- LaYAl2O6 (Imm2): mBJ direction-averaged hole mass mh (harmonic mean) 1.797 m₀
- Cs₂ZnSnTe₄ (I4̄2m, #121): r²SCAN+SOC direction-averaged hole mass mh (harmonic mean) 0.496 m₀
- Ag2ZnIn2S5 (Cm): r²SCAN direction-averaged hole mass mh (harmonic mean) 0.766 m₀
- BaSrZn₂O₄ (Amm2, #38): MS1 (remark: doubtful) direction-averaged hole mass mh (harmonic mean) 1.342 m₀
- As₄O₂Se₃S (Cm, #8): LDA (remark: doubtful) direction-averaged hole mass mh (harmonic mean) 0.667 m₀
- Ga₂NbPO₈ (P4̄, #81): revTPSS (remark: doubtful) direction-averaged hole mass mh (harmonic mean) 6.717 m₀
- SnSe (P21/m), sheet, 4 layers: r²SCAN (remark: doubtful: the cells may differ in a second way, such as a distortion that only some of them made, so their differences needn't come from the stated change) direction-averaged hole mass mh (harmonic mean) 0.155 m₀
- InAt₃ (C2/m, #12): rVV10 direction-averaged hole mass mh (harmonic mean) 0.995 m₀, Voigt–Reuss–Hill shear modulus 6.89 GPa, isotropic Young's modulus in the Voigt–Reuss–Hill (VRH) scheme 18.08 GPa, Voigt-Reuss-Hill Poisson ratio ν_VRH 0.312
- CsRbInBiI6 (R3): GGA-PBEsol direction-averaged hole mass mh (harmonic mean) 0.084 m₀, Voigt–Reuss–Hill shear modulus 4.34 GPa, isotropic Young's modulus in the Voigt–Reuss–Hill (VRH) scheme 11.69 GPa, elastic stiffness c11 21.07 GPa, elastic stiffness c12 12.32 GPa, elastic stiffness c13 10.95 GPa
- Li2H6SO3 (Amm2): HSE06+D3 direction-averaged hole mass mh (harmonic mean) 1.171 m₀
- AgAuCl₄ (silver tetrachloroaurate) (C2/c, #15): r²SCAN+D3(BJ) direction-averaged hole mass mh (harmonic mean) 1.367 m₀
- CaCdOS (Pmm2): MVS (remark: doubtful) direction-averaged hole mass mh (harmonic mean) 0.783 m₀
- ordered In₀.₇₅Ga₀.₂₅Sb (Amm2, #38): HISS+SOC direction-averaged hole mass mh (harmonic mean) 0.081 m₀
- PbHg3Se4 (I-42m): LDA direction-averaged hole mass mh (harmonic mean) 0.953 m₀
- Ga₈S₈Te₃Se (Pmm2, #25): r²SCAN direction-averaged hole mass mh (harmonic mean) 1.923 m₀, enthalpy of mixing ΔH_mix from the I41md end members Ga₂S₂Te and Ga₂S₂Se 1.892 meV/atom
- Ca₄GeTe₂S₃ (C2, #5): TASK direction-averaged hole mass mh (harmonic mean) 0.672 m₀
- CdZn₄SeTe₄ (R3m, #160): GGA-PBEsol direction-averaged hole mass mh (harmonic mean) 0.202 m₀, Voigt–Reuss–Hill shear modulus 21.49 GPa, isotropic Young's modulus in the Voigt–Reuss–Hill (VRH) scheme 56.33 GPa, elastic stiffness c11 81.49 GPa, elastic stiffness c12 33.87 GPa
- YScIn₂N₄ (I4̄m2, #119): r²SCAN (remark: doubtful) direction-averaged hole mass mh (harmonic mean) 0.818 m₀
- InAl₃P₂Sb₂ (C2, #5): PBEsol+D3(BJ) direction-averaged hole mass mh (harmonic mean) 0.228 m₀
- Ir₂Sb₂SeS (P2₁, #4): revTPSS (remark: doubtful) direction-averaged hole mass mh (harmonic mean) 0.403 m₀
- Zn2Hg3SeTe4 (C2): r²SCAN (remark: doubtful: the gap is so narrow that the bands may be inverted) direction-averaged hole mass mh (harmonic mean) 0.057 m₀
- KLaHfZrO6 (Cm): r²SCAN direction-averaged hole mass mh (harmonic mean) 2.217 m₀
- BaSI (C2/m, #12): GGA-PBEsol (remark: doubtful) direction-averaged hole mass mh (harmonic mean) 1.282 m₀
- ZrBrCl (R3m, #160): BEEF-vdW direction-averaged hole mass mh (harmonic mean) 0.707 m₀